Simulation summary

According to r2SCAN, a (101)-oriented surface of Ru₂NbMg (P4/mmm) (Mg-terminated, with Ru beneath and, on the other side, Ru-terminated, with Nb beneath) has a mean surface excess energy per unit area of 2.45 J/m2 and a mean surface stress (f_xx + f_yy)/2 (tension positive) of 1.9 N/m.